Simulation summary

At the DFT-HSE06 level, an Al atom (bonded to 1 H at 1.76 Å and 4 N at 1.93 to 1.98 Å; bonded to the added H; 5.8 Å into the Al0.25Ga0.75N from the interface at the metal face (0001) of Al0.25Ga0.75N) at interstitial H (charge -1; 5.1 Å into the Al0.25Ga0.75N from the interface at the metal face (0001) of Al0.25Ga0.75N) in a stack of Al0.25Ga0.75N with Si3N4 films on its polar faces (remark: one small model of the interface) shows an Al IAO charge (ground state) of 1.02 e.

According to DFT-HSE06, an Al atom (bonded to 4 O at 1.70 to 1.80 Å; 2.7 Å from the defect's centre; 1.4 Å into the amorphous InGaZn4O7 from the interface) at an O vacancy with added N (charge +2; spin moment 1 μB; 0.6 Å into the amorphous InGaZn4O7 from the interface) in a stack of amorphous Al2O3 on amorphous InGaZn4O7 (remark: one small model of the interface; includes a wider rearrangement of the stack) has an Al IAO charge (ground state) of 1.25 e.

At the DFT-HSE06 level, an Al atom (bonded to 2 H at 1.75 to 1.87 Å and 4 O at 1.84 to 1.91 Å; bonded to the added H; 0.3 Å into the amorphous Al2O3 from the interface) at an O vacancy with added 2 H (charge 0; 1.3 Å into the amorphous Al2O3 from the interface) in a stack of amorphous Al2O3/amorphous SiO2 heterostructure (remark: one small model of the interface) shows an Al IAO charge (ground state) of 1.17 e.

At the DFT-HSE06 level, an Al atom (bonded to 4 O at 1.67 to 1.89 Å; 2.7 Å from the defect's centre; 4.1 Å into the amorphous Al2O3 from the interface) at an O vacancy with added N (charge +5; 1.8 Å into the amorphous Al2O3 from the interface) in a stack of amorphous Al2O3/amorphous InGaZnO4 heterostructure (remark: one small model of the interface; includes a wider rearrangement of the stack; an unsure alignment; atoms move off their sites) shows an Al IAO charge (ground state) of 1.37 e.

At the DFT-HSE06 level, an Al atom (bonded to 4 O at 1.74 to 1.84 Å; 2.1 Å from the defect's centre; 5.0 Å into the amorphous Al2O3 from the interface) at an O vacancy (charge 0; 5.2 Å into the amorphous Al2O3 from the interface) in a stack of amorphous Al2O3/amorphous In3GaZn2O8 heterostructure (remark: one small model of the interface) shows an Al IAO charge (ground state) of 1.26 e.